One Ne atom in P-doped silica glass (PSG, atomic P/Si = 1/8, Si32P4O74 supercell) (one amorphous cell, at its Si5P1O6 ring bottleneck, nearest atom 2.13 Å from the center in the gas-free matrix, minimum penetrant–matrix distance Ne–O 2.40 Å) was studied in r²SCAN+rVV10 (remark: not checked against measurements; the glass is a bond-switching model), where its overall permeation barrier along the optimal minimum-energy path (MEP) through the glass, referenced to the isolated gas species equals 0.50 eV, its Ea for diffusion (highest transition state on the easiest route through the glass vs. the most stable site) equals 0.66 eV and its permeation-barrier zero-point correction ΔE_ZPE equals 0.03 eV.

Within r²SCAN+rVV10, one CO2 molecule in amorphous SiO2 (OH/Si = 1/6, modeled as Si36O75H6) (remark: not checked against measurements; the glass is a bond-switching model; in some cells a lower path may be missing) is found to have a median Ea for permeation (highest transition state on the easiest route through the glass vs. the free gas, n = 5 cells) of 0.46 eV, a permeation barrier height ΔE‡ + ΔZPE (highest point of the easiest path through the glass minus the free gas, median of 5 cells) of 0.50 eV, a migration barrier from the lowest-energy site to the highest saddle point on the most favorable path through the glass, median across 5 simulation cells of 0.94 eV and a diffusion barrier height ΔE‡ + ΔZPE (highest point of the easiest path through the glass minus the lowest site, median of 5 cells) of 0.95 eV.

Within PBE0-D3(BJ) on r²SCAN+rVV10 geometries, one Ar atom in amorphous SiOCN containing 11 atomic percent hydrogen (modeled as Si40O40N18C10H14) (one cell's bottleneck, 9 Si/6 N/3 O ring, center 1.59 Å from nearest pristine-glass atom, min. contact 2.31 Å (Ar–H)) (remark: not checked against measurements; the glass is a bond-switching model) is found to have an overall permeation barrier along the optimal minimum-energy path (MEP) through the glass, referenced to the isolated gas species of 1.00 eV and an Ea for diffusion (highest transition state on the easiest route through the glass vs. the most stable site) of 1.27 eV.

Within r²SCAN+rVV10, one CO2 molecule in non-crystalline SiO2 (bottleneck geometry for a single cell: centre to nearest atom of the empty glass 2.4 Å, ring composition 9 Si and 9 O, shortest guest–glass separation C···O 2.53 Å) (remark: not checked against measurements; a learned potential made the glass) is found to have an overall permeation barrier along the optimal minimum-energy path (MEP) through the glass, referenced to the isolated gas species of -0.11 eV, an Ea for diffusion (highest transition state on the easiest route through the glass vs. the most stable site) of 0.35 eV and a permeation-barrier zero-point correction ΔE_ZPE of 0.03 eV.

One Cl2 molecule in fluorinated silicate glass (SiOF) containing 7 at.% F (Si36F8O68 cell) (at the migration bottleneck of one model cell, inside a ring containing 12 Si and 12 O, centre 2.47 Å from the nearest atom of the guest-free glass, minimum guest–host distance 2.77 Å (Cl–F)) was studied in r²SCAN on r²SCAN+rVV10 geometries (remark: not checked against measurements; the glass is a bond-switching model), where its overall permeation barrier along the optimal minimum-energy path (MEP) through the glass, referenced to the isolated gas species equals 0.81 eV and its Ea for diffusion (highest transition state on the easiest route through the glass vs. the most stable site) equals 1.01 eV.

Within rev-vdW-DF2 on r²SCAN+rVV10 geometries, one H2 molecule in organosilicate glass (SiCOH) with CH2 as a quarter of its bridges (modelled as Si32C16O48H32) (at one cell's bottleneck, in a ring of 7 Si and 7 O atoms, centred 2.48 Å from the nearest atom of the undisturbed glass, closest contact H to O 2.25 Å) (remark: not checked against measurements; the glass is a bond-switching model) is found to have an overall permeation barrier along the optimal minimum-energy path (MEP) through the glass, referenced to the isolated gas species of 0.16 eV and an Ea for diffusion (highest transition state on the easiest route through the glass vs. the most stable site) of 0.29 eV.

One Ar atom in non-crystalline silicon oxycarbide containing 9 atom % C but no H (simulation cell Si42C10O64) (one amorphous cell, at its Si6C1O5 ring bottleneck, nearest atom 1.79 Å from the center in the gas-free matrix, minimum penetrant–matrix distance Ar–O 2.44 Å) was studied in PBE0-D3(BJ) on r²SCAN+rVV10 geometries (remark: not checked against measurements; the glass is a bond-switching model), where its overall permeation barrier along the optimal minimum-energy path (MEP) through the glass, referenced to the isolated gas species equals 3.09 eV and its Ea for diffusion (highest transition state on the easiest route through the glass vs. the most stable site) equals 3.36 eV.

One Ne atom in amorphous HfO2 (at one cell's bottleneck, in a ring of 5 Hf and 5 O atoms, centred 0.82 Å from the nearest atom of the undisturbed glass, closest contact Ne to O 2.18 Å) was studied in PBE0-D3(BJ) on r²SCAN+rVV10 geometries (remark: not checked against measurements; a learned potential made the glass; bonds of the glass change), where its overall permeation barrier along the optimal minimum-energy path (MEP) through the glass, referenced to the isolated gas species equals 2.15 eV and its Ea for diffusion (highest transition state on the easiest route through the glass vs. the most stable site) equals 1.67 eV.